First-principles data

Task: estimate the LAK on r2SCAN geometries result for an In atom (bonded to 4 O; 3.72 Å from the defect) at an O vacancy holding one H (charge +1; as H on metal; the missing O was bonded to 2 In, 1 Ga and 1 Zn; nearest metals Ga at 1.8 Å, Zn at 2.0 Å, In at 2.5 Å, In at 3.1 Å and In at 3.7 Å) in InGaZnO4 in a low-density amorphous state at 5.24 g/cm³ (remark: such values missed their lab check, which had only other elements; a learned potential made the glass; the sign means little, as η is near 1).
Answer: ¹¹⁵In NMR quadrupolar coupling parameter C_Q -246 MHz